{"compound": "4H-SiC", "system": "P_C-P_Si complex, hk configuration, C(h) and Si(k) sites, total magnetic moment 0 μ_B for q = +2 and 1 μ_B for q = +1", "method": "r2SCAN", "remark": "one charge is never the lowest (negative U); the pair isn't bound at some charges; this method missed its lab check", "transition level above valence band (+2/+1) [eV]": 2.01, "transition level below conduction band (+2/+1) [eV]": 0.59}
{"compound": "HfSiO4", "space_group": "I41/amd", "system": "W on Si's site", "method": "HSE06", "remark": "spin-orbit coupling matters here, and is left out; less sure for a partly filled d or f shell; the host's gap may be too narrow", "transition level above valence band (+2/+1) [eV]": 3.42, "transition level below conduction band (+2/+1) [eV]": 3.82, "transition level above valence band (+1/0) [eV]": 4.41, "transition level below conduction band (+1/0) [eV]": 2.83, "transition level above valence band (0/-1) [eV]": 5.55, "transition level below conduction band (0/-1) [eV]": 1.69}
{"compound": "rutile TiO₂", "system": "As_O center", "method": "r2SCAN with HSE06 band edges", "remark": "an unsure finite-size correction; the host's gap is unsure; this method missed its lab check", "transition level above valence band (+7/+5) [eV]": 1.46, "transition level below conduction band (+7/+5) [eV]": 1.92}
{"compound": "Al₂SbAs", "space_group": "P-4m2, no. 115", "system": "Ti_Al center, atomically ordered alloy", "method": "DD-RSH-CAM", "remark": "spin-orbit coupling matters here, and is left out; less sure for a partly filled d or f shell; a charge may not be stable; this method missed its lab check", "transition level above valence band (+1/0) [eV]": 0.05, "transition level below conduction band (+1/0) [eV]": 1.37}
{"compound": "monoclinic HfO2", "space_group": "P21/c", "system": "S on O's site next to Sc on Hf's site, in its lowest form at each charge", "method": "HSE06", "remark": "its two charges lie on unlike sites or axes; not checked against measurements", "transition level above valence band (+3/+1) [eV]": 1.72, "pressure coefficient of the transition level's height above the valence band (+3/+1) [meV/GPa]": -2, "pressure coefficient of the transition level's depth below the conduction band (+3/+1) [meV/GPa]": 3}
{"compound": "α-Al2O3", "space_group": "R-3c", "system": "Ge on Al's site next to Zr on Al's site, in its lowest form at each charge", "method": "HSE06", "remark": "not checked against measurements", "transition level above valence band (0/-1) [eV]": 6.74, "pressure coefficient of the transition level's height above the valence band (0/-1) [meV/GPa]": 24, "pressure coefficient of the transition level's depth below the conduction band (0/-1) [meV/GPa]": 27}
{"compound": "α-quartz GeO₂", "system": "Sn_Ge center", "method": "HSE06", "remark": "the carriers may be the host's own; a charge may not be stable; the host's gap may be too narrow", "transition level above valence band (+2/0) [eV]": 0.38, "transition level below conduction band (+2/0) [eV]": 5.21}
{"compound": "wurtzite ZnO", "system": "Se_O center, total spin moment of 1 μB in the +1 charge state and 0 μB in the 0 charge state", "method": "HSE06", "transition level above valence band (+1/0) [eV]": 0.31, "transition level below conduction band (+1/0) [eV]": 2.23}